Simulation summary

Calculations on the (111) surface of Ba2CaReO6 (P-1) (a half-occupied layer of Ca termination above Ba) with r2SCAN meta-GGA yield a perpendicular relaxation of the outermost calcium atoms away from the slab's central plane of -0.14 Å. With r2SCAN+rVV10, we obtain for the (110) surface of Ba7Al4Sb9 (Pmmn) (a half-occupied layer of Sb termination above Ba) a perpendicular relaxation of the outermost antimony atoms away from the slab's central plane of -0.21 Å. With r2SCAN meta-GGA, we obtain for the (100) surface of YTaN2 (Pnma) (YTa termination above N) a perpendicular relaxation of the outermost yttrium atoms away from the slab's central plane of -0.10 Å and a perpendicular relaxation of the outermost tantalum atoms away from the slab's central plane of -0.24 Å. With r2SCAN meta-GGA, we obtain for the (110) surface of Zn2Ge3O8 (C2/m) (ending in O over O and Zn) a perpendicular relaxation of the outermost oxygen atoms away from the slab's central plane of 0.14 Å. With r2SCAN meta-GGA, we obtain for the (001) surface of Sr3MoN4 (C2/c) (Sr termination above N) a perpendicular relaxation of the outermost strontium atoms away from the slab's central plane of -0.14 Å. Calculations on the (103) surface of HfCo2Si2 (I4/mmm) (ending in Co over Si) with r2SCAN meta-GGA yield a perpendicular relaxation of the outermost cobalt atoms away from the slab's central plane of -0.24 Å. With r2SCAN meta-GGA, we obtain for the (101) surface of NbNiP2 (Pnma) (NiP termination above Ni) a perpendicular relaxation of the outermost nickel atoms away from the slab's central plane of -0.28 Å and a perpendicular relaxation of the outermost phosphorus atoms away from the slab's central plane of 0.16 Å. With r2SCAN+rVV10, we obtain for the (110) surface of CsGaTe2 (C2/c) (GaTe2 termination above CsTe) a perpendicular relaxation of the outermost tellurium atoms away from the slab's central plane of 0.00 Å and a perpendicular relaxation of the outermost gallium atoms away from the slab's central plane of -0.60 Å. Calculations on the (201) surface of La2O2(O2) (C2/m) (O termination above La) with r2SCAN meta-GGA yield a perpendicular relaxation of the outermost oxygen atoms away from the slab's central plane of -0.19 Å. With r2SCAN meta-GGA, we obtain for the (110) surface of spinel ZnGa2O4 (Fd-3m) (a half-occupied layer of O termination above a half-occupied layer of Ga, a half-occupied layer of O and ZnGaO2) a perpendicular relaxation of the outermost oxygen atoms away from the slab's central plane of 0.08 Å. Calculations on the (101) surface of scheelite-type ScVO4 (I41/a) (ending in O over O, V and O) with r2SCAN meta-GGA yield a perpendicular relaxation of the outermost oxygen atoms away from the slab's central plane of -0.11 Å. With r2SCAN meta-GGA, we obtain for the (010) surface of SrAl2SiO3N2 (P2_12_12_1) (N (out of AlN) termination above Al (out of AlN), Sr, O, AlON, SiO, SiO, AlON, O, Sr, AlN, AlN and Sr) a perpendicular relaxation of the outermost nitrogen atoms away from the slab's central plane of -0.24 Å. Calculations on the (100) surface of MnPdO4 (C2/m) (2 O termination above MnPd) with r2SCAN+U+rVV10 yield a perpendicular relaxation of the outermost oxygen atoms away from the slab's central plane of 0.01 Å. With r2SCAN meta-GGA, we obtain for the (001) surface of orthorhombic SrRuO3 (2 O termination above O) a perpendicular relaxation of the outermost oxygen atoms away from the slab's central plane of -0.19 Å. With r2SCAN meta-GGA, we obtain for the (001) surface of Ni3Cu (C2/m) (a half-occupied layer of Cu termination above Ni) a perpendicular relaxation of the outermost copper atoms away from the slab's central plane of -0.08 Å. Calculations on the (110) surface of ZrRuRhAl (F-43m) (ZrRuRhAl termination above ZrRuRhAl) with r2SCAN meta-GGA yield a perpendicular relaxation of the outermost zirconium atoms away from the slab's central plane of 0.07 Å, a perpendicular relaxation of the outermost aluminum atoms away from the slab's central plane of 0.00 Å, a perpendicular relaxation of the outermost ruthenium atoms away from the slab's central plane of -0.13 Å and a perpendicular relaxation of the outermost rhodium atoms away from the slab's central plane of -0.14 Å.